| crystal | symmetry | system | theory | average distance between the defect P atom and 3 neighboring O atoms [angstrom] | total spin moment m_spin [μB] |
|---|---|---|---|---|---|
| HfSiO4 | I41/amd | P on Si's site next to Ti on Hf's site, charge -3, C1 symmetry | r2SCAN meta-GGA | 1.578 | 2 |